compound  symmetry  case  functional  remark  result
MgZnS2  Pmc21  Ga substituting for Zn, 1 in 8  r²SCAN  -  calculated widest gap near the Fermi level 2.334 eV; calculated gap between filled and empty levels 0.090 eV
LaPtAuSi₂  -  slab model of the (100) surface, around 11 Å in thickness, indices relative to the ordered structure's axes, outermost Au exchanged for Zn  PBEsol  -  mean distance to the nearest neighbour 2.590 Å; height between the outermost atoms 8.795 Å; distance from a replaced site to the nearest atom of the rest of the film 2.496 Å
Bi₃SbS₂Te₄  Pm, #6  isolated sheet, 2 ML  r2SCAN+rVV10  doubtful  electron affinity 4.49 eV
VZnGa2  I-4m2  (100) surface, 5.4 Å film  HSE06  -  net magnetic moment 0.68 μB/atom
LaAg₉Zn₃  P1̄, #2  Zn_Ag⁰ center (14-fold site), 26-atom supercell, referenced to the pure elements  PBEsol  -  formation energy 0.01 eV
Pt3Ni3Ge2Si4  Pmm2  Al substituting for Si (site 3 of 4), 1 in 16  r²SCAN  -  density of states within about 0.4 eV of the Fermi level 0.249 states/eV per atom
CdAl₂S₃Se  P1, #1  P_Se center, substitution level 1/5  r²SCAN  -  substitution energy 2.11 eV
Pu₂Rh₂In(100) surface  P4/mbm, #127  7.4 Å thin film  PBEsol  -  density of states within about 0.2 eV of the Fermi level 3.025 states/eV per atom; spin polarisation near the Fermi level 81.84 %; largest spin moment on one atom 4.881 μB
HgSnS(010) surface  P2₁/m, #11  9.9 Å thin film  HSEsol  -  ionization energy 4.29 eV
Ag₂BiInS₄  Pmn2₁, #31  Si_In center, substitution level 1/4  PBEsol  -  substitution energy -0.05 eV
Sc3Mo4  I4/mmm  (100) surface, 6.3 Å film  PBEsol  -  density of states within about 0.2 eV of the Fermi level 1.669 states/eV per atom
MgPd2Cu  Fm-3m  (110) surface, 8.6 Å film  r2SCAN+SOC  -  calculated band gap 0.00 eV
NbPd₃Zn₂  P4/mmm, #123  Mo_Nb center, substitution level 1/4  r²SCAN  -  substitution energy 0.78 eV
Cd7HgS8  P3m1  neutral S vacancy (site 8 of 8), 48-atom cell, from the pure elements  PBEsol+D3(BJ)  doubtful: it includes the strain energy of another functional's geometry  formation energy 3.43 eV
Ba₃Au₂Zn₂P₄  P3̄m1, #164  Ag_Zn center, substitution level 1/8  OFR2  doubtful: it includes the strain energy of another functional's geometry  substitution energy 0.33 eV
Nb₂NiGe₂(100) surface  C2/m, #12  4.3 Å thin film  r²SCAN  -  work function 4.31 eV
Sc₅As₃  P6₃/mcm, #193  Asᵢ⁰ center, 32-atom simulation cell  PBEsol  -  density of states within about 0.4 eV of the Fermi level 0.755 states/eV per atom
Y₂ScZn(110) surface  P4mm, #99  12.1 Å thin film  HISS  -  work function 3.08 eV
fcc Fe  Fm-3m  Ag substituting for Fe, 1 in 27  HSE06  -  density of states within about 0.4 eV of the Fermi level 0.599 states/eV per atom; spin polarisation near the Fermi level -54.69 %; net spin moment of the cell 79.96 μB; largest spin moment on one atom 3.220 μB
WTiC₂(101̄0) surface  P31m, #157  14.8 Å thin film  PBEsol  -  calculated band gap 0.00 eV
In₂TeS₅  P1, #1  -  SevenNet-l3i5+D3(BJ) (machine-learned potential)  -  shear modulus (Hill average) 9.10 GPa; Young's modulus (Hill average) 24.36 GPa; Poisson's ratio (Hill average) 0.339; longitudinal speed of sound in a polycrystal 3.077 km/s; transverse speed of sound in a polycrystal 1.520 km/s; elastic Debye temperature 168.8 K
Ti6Pt7Al16  Fm-3m  Pb substituting for Al (13-fold site), 1 in 16  LDA  -  density of states within about 0.4 eV of the Fermi level 0.362 states/eV per atom
Y2Au3Al4Sn  C222  Hg substituting for Al (site 1 of 3), 1 in 12  PBEsol  doubtful: it relaxed to a cell whose proportions differ from the given one's by over 8%  density of states within about 0.4 eV of the Fermi level 0.361 states/eV per atom
Nb3Fe  P4/mmm  -  r²SCAN  -  net magnetic moment 0.33 μB/atom